Computed values

Calculations on a tellurium-on-selenium substitution (TeSe) (next to 3 Mo) in MoWS2Se2 (space group P3m1) (site fraction 1/8) with DFT (LDA) (remark: doubtful: it includes the strain energy of another functional's geometry) yield an energy of substitution of 0.90 eV.

With DFT-PBE, we obtain for a fluorine-on-carbon substitution (FC) (site 1 of 2) in ε-ditungsten carbide (site fraction 1/9) an energy of substitution of 3.12 eV.

Calculations on a zirconium-on-hafnium substitution (ZrHf) in Ti2HfCN2 (space group P3m1) (site fraction 1/4) with DFT-PBE yield an energy of substitution of 0.22 eV.

Calculations on Sr substituting for Ca in BaCaTi2O6 (space group Pmm2) (1 in 4) with DFT-PBEsol (remark: doubtful: it includes the strain energy of another functional's geometry) yield an energy of substitution of -0.29 eV.

With DFT (LDA), we obtain for a phosphorus-on-selenium substitution (PSe) (site 2 of 2) in CdZn4S3Se2 (space group Cm) (site fraction 1/6) (remark: doubtful) an energy of substitution of 1.75 eV.

Calculations on O substituting for N (site 2 of 8) in GeSi2N4 (space group Pm) (1 in 16) with DFT-PBEsol yield an energy of substitution of -0.10 eV.

Calculations on an aluminum-on-germanium substitution (AlGe) in SnGeS4 (space group I4_1/a) (site fraction 1/10) with DFT-r2SCAN (remark: doubtful: it includes the strain energy of another functional's geometry) yield an energy of substitution of -1.19 eV.

With PET-MAD-S 1.6 (machine-learned potential), we obtain for a lead-on-tantalum substitution (PbTa) in hexagonal tantalum diboride (site fraction 1/8) an energy of substitution of 7.20 eV.

With PET-OMat-S (machine-learned potential), we obtain for a manganese-on-tungsten substitution (MnW) in WTiSi2 (tungsten titanium silicide) (space group P-6m2) (site fraction 1/9) an energy of substitution of -0.56 eV.

With DFT-r2SCAN, we obtain for an antimony-on-tellurium substitution (SbTe) (next to 6 Sn) in Sn3PbTe4 (tin lead telluride) (space group Pm-3m) (site fraction 1/16) (remark: doubtful) an energy of substitution of 0.57 eV.

With DFT (LDA), we obtain for a rhodium-on-ruthenium substitution (RhRu) in EuRu4P12 (europium ruthenium phosphide) (space group Im-3) (site fraction 1/8) an energy of substitution of -0.79 eV.

Calculations on O substituting for N (site 4 of 4) in alpha-Si3N4 (space group P31c) (1 in 16) with SevenNet-0 (machine-learned potential) yield an energy of substitution of -1.52 eV.